Calculated properties

Q: What does r2SCAN give for a N-on-O substitution complexed with a F-on-O substitution in tetragonal HfSiO4 (I4_1/amd, #141) (charge 0) (remark: such values missed their lab check)?
A: The initial-state O 1s core-level binding energy shift relative to the pristine crystal for an atom 5.0 Å from the defect center is 0.14 eV, the initial-state O 1s ΔBE referenced to the defect-free host (1 atom, distance to defect center 5.4 Å, algebraic minimum over 2 nonequivalent sites at that distance) is -0.24 eV and the O 1s BE shift vs. defect-free bulk in the initial-state approximation (single atom 5.4 Å from the defect centre, higher-valued of 2 environments at this distance) is 0.31 eV.

Task: estimate the r2SCAN result for a Ca-on-Ga substitution complexed with a Be-on-Ga substitution in β-Ga2O3 (C2/m, #12) (charge 0, on the Ga site with 4 O at 1.84 to 1.87 Å and the Ga site with 6 O at 1.94 to 2.08 Å) (remark: such values missed their lab check).
Answer: O 1s BE shift vs. defect-free bulk in the initial-state approximation (single atom 3.3 Å from the defect centre, higher-valued of 2 environments at this distance) -0.29 eV, initial-state O 1s core-level binding energy shift relative to the pristine crystal for an atom 4.0 Å from the defect center -0.53 eV, initial-state O 1s core-level binding energy shift relative to the pristine crystal for an atom 4.3 Å from the defect center -0.01 eV and initial-state O 1s core-level binding energy shift relative to the pristine crystal for an atom 4.7 Å from the defect center 0.23 eV

Q: What does r2SCAN give for Nb on Hf's site next to S on O's site in monoclinic HfO2 (P21/c) (charge +1, on the O site with 3 Hf at 2.04 to 2.14 Å) (remark: such values missed their lab check)?
A: The average initial-state O 1s core-level shift (CLS, binding-energy scale) from pristine bulk for 2 atoms in the shell 3.4 Å from the defect center, lower in value of the shell's 2 environments is 0.12 eV, the O 1s BE shift vs. defect-free bulk in the initial-state approximation (single atom 3.4 Å from the defect centre, higher-valued of 2 environments at this distance) is 0.21 eV, the initial-state O 1s ΔBE referenced to the defect-free host (1 atom, distance to defect center 3.8 Å, algebraic minimum over 2 nonequivalent sites at that distance) is 0.06 eV, the O 1s BE shift vs. defect-free bulk in the initial-state approximation (single atom 3.8 Å from the defect centre, higher-valued of 2 environments at this distance) is 0.22 eV and the initial-state O 1s core-level binding energy shift relative to the pristine crystal for an atom 4.9 Å from the defect center is 0.33 eV.

Q: What does r2SCAN give for Al on Zr's site next to C on O's site in monoclinic ZrO2 (P21/c) (charge +1, on the O site with 3 Zr at 2.05 to 2.16 Å) (remark: such values missed their lab check)?
A: The initial-state O 1s ΔBE referenced to the defect-free host (1 atom, distance to defect center 2.0 Å, algebraic minimum over 2 nonequivalent sites at that distance) is 0.80 eV, the O 1s BE shift vs. defect-free bulk in the initial-state approximation (single atom 2.0 Å from the defect centre, higher-valued of 2 environments at this distance) is 1.15 eV, the initial-state O 1s core-level binding energy shift relative to the pristine crystal for an atom 2.4 Å from the defect center is 0.11 eV, the initial-state O 1s core-level binding energy shift relative to the pristine crystal for an atom 2.5 Å from the defect center is 0.05 eV, the initial-state O 1s core-level binding energy shift relative to the pristine crystal for an atom 2.8 Å from the defect center is 0.06 eV and the initial-state O 1s core-level binding energy shift relative to the pristine crystal for an atom 2.9 Å from the defect center is 0.16 eV.

Task: estimate the r2SCAN result for a N-on-O substitution complexed with a Ge-on-La substitution in hexagonal La2O3 (charge +2, on the O site with 4 La at 2.37 to 2.45 Å) (remark: such values missed their lab check).
Answer: initial-state O 1s core-level binding energy shift relative to the pristine crystal for an atom 3.7 Å from the defect center 0.21 eV, initial-state O 1s core-level binding energy shift relative to the pristine crystal for an atom 4.0 Å from the defect center 0.10 eV and initial-state O 1s core-level binding energy shift relative to the pristine crystal for an atom 4.2 Å from the defect center -0.13 eV